Calculated properties

With GGA-PBEsol, we obtain for monoclinic titanium aluminide [P2_1/m] (remark: doubtful: it relaxed to a cell whose proportions differ from the given one's by over 8%) a density of states within about 0.2 eV of the Fermi level of 1.006 states/eV per atom, a mean Fermi velocity of 2.268 10⁵ m/s, a Drude plasma energy (mean over directions) of 3.679 eV and a resistivity times mean free path, ρλ (mean over directions) of 11.79 10⁻¹⁶ Ω m².

With PET-MAD-S 1.6+D3(BJ) (machine-learned potential), we obtain for Rb2CdZnAs2 [P-6m2] an elastic constant C44 of 16.65 GPa, a Poisson's ratio (Hill average) of 0.230, a longitudinal speed of sound in a polycrystal of 3.559 km/s, a transverse speed of sound in a polycrystal of 2.109 km/s and an elastic Debye temperature of 224.9 K.

Calculations on rhombohedral LaCo4Al3 [R-3m] (lattice fixed to that of LaPt4Al3) with GGA-PBEsol (remark: without LO-TO splitting) yield a highest zone-center phonon frequency of 383 cm⁻¹.

With GGA-PBEsol, we obtain for tetragonal In2Al2NAs3 [P-4m2] a formation energy of -0.2 eV per atom.

With r2SCAN meta-GGA, we obtain for orthorhombic Ru2Ni2Co [Immm] a density of 10.64 g/cm³, a mean distance to the nearest neighbour of 2.547 Å, a lattice constant a of 2.584 Å, a lattice constant b of 3.572 Å, a lattice constant c of 12.80 Å and a mean distance from the Ni site to its 12 nearest neighbours of 2.555 Å.

Calculations on orthorhombic ordered Si0.5Sn0.5 [Pmma] with r2SCAN meta-GGA yield a longest distance from Si to its first shell of neighbours of 2.600 Å.

Calculations on cubic MgScAg2 [Fm-3m] with HSE06 hybrid DFT yield a density of states within about 0.2 eV of the Fermi level of 0.550 states/eV per atom and a mean Fermi velocity of 6.484 10⁵ m/s.

With vdW-DF-C09, we obtain for tetragonal AuAgSn [P4/nmm] a density of states within about 0.2 eV of the Fermi level of 0.330 states/eV per atom.

Calculations on tetragonal titanium orthosilicate [I-4] (under biaxial strain of +3% in the (001) plane, other dimensions fixed) with GW (G0W0@HSE06) yield a computed band gap of 7.3 eV.

Calculations on Ru3As7P5 [P1] (+3% uniaxial strain along [010], other dimensions held) with HSE06 hybrid DFT yield a computed smallest direct gap of 1.766 eV.

With GGA-PBEsol, we obtain for rhombohedral B2NP [R3m] a lowest optical phonon at the zone centre (negative if imaginary) of 289.1 cm⁻¹.

With MACE-MPA-0 (machine-learned potential), we obtain for trigonal Ga3SbN3As [P3m1] (lattice fixed to that of Ga3AlN3As) (remark: doubtful: this method may have relaxed the cell to another structure than the given one; without LO-TO splitting) a highest zone-center phonon frequency of 636 cm⁻¹.

With GGA-PBEsol, we obtain for trigonal Pd2AgSn2 [P3m1] a formation energy of -0.4 eV per atom.

With SCAN+rVV10, we obtain for rhombohedral SrCaNI [R-3m] a formation energy of -1.5 eV per atom.

With GAM, we obtain for tetragonal ordered BeS0.5Te0.5 [I-42d] a volume of 19 Å³ per atom.

Calculations on Zn2SnSiAs4 [I-42m] (-1.6% biaxial strain in the (001) plane) with HSE06 hybrid DFT yield a strain normal to the (001) plane of 1.476 %.

In the lab, MgSiO3 (enstatite, Pbca) shows a band gap of 8.8 eV (300 K, normal-incidence specular reflectance). With WC, we obtain for orthorhombic magnesium metasilicate [Ibam] a computed band gap of 4.4 eV.

With r2SCAN meta-GGA, we obtain for monoclinic CaPbCdO2ICl [Cm] a volume of 23 Å³ per atom.

Calculations on monoclinic PbSnSSe [P2/m] with SOGGA (remark: without LO-TO splitting) yield a highest zone-center phonon frequency of 205 cm⁻¹.

With PET-OMAD-S (machine-learned potential), we obtain for antiperovskite Y3TlC [Pm-3m] a longitudinal speed of sound in a polycrystal of 4.829 km/s, a transverse speed of sound in a polycrystal of 3.017 km/s and an elastic Debye temperature of 348.2 K.

Calculations on tetragonal SrPd2P4 [I4/mmm] with GGA-PBEsol yield a bulk modulus of 105 GPa.

With r2SCAN meta-GGA, we obtain for monoclinic Ga2SnTe4 [C2/m] (lattice fixed to that of Ga2GeTe4) (remark: doubtful: this method may have relaxed the cell to another structure than the given one; without LO-TO splitting) a highest zone-center phonon frequency of 231 cm⁻¹.

With PET-OMat-S (machine-learned potential), we obtain for tetragonal PdNiGa2 [P4/mmm] a shear modulus (Hill average) of 34.39 GPa, a Young's modulus (Hill average) of 95.15 GPa, an elastic constant C11 of 159.8 GPa, an elastic constant C12 of 121.5 GPa, an elastic constant C13 of 125.9 GPa and an elastic constant C33 of 158.0 GPa.

Calculations on trigonal Cd2Be2SSe3 [P3m1] with GW (G0W0@HSE06) yield a computed band gap of 2.6 eV.